Simulation summary

Q: What does DFT-r2SCAN give for the Cd(Hf) defect in monoclinic hafnium(IV) oxide (space group P2₁/c) (total magnetic moment 0 μB for q = 0 and 1 μB for q = -1) (remark: one charge is never the lowest (negative U); one vibration describes it poorly; the host also self-traps holes; from an extrapolated curve; such barriers missed their lab check, and real ones can be far lower)?
A: The classical barrier to hole trapping by the defect in charge state -1, from configuration-coordinate curves is 0.43 eV.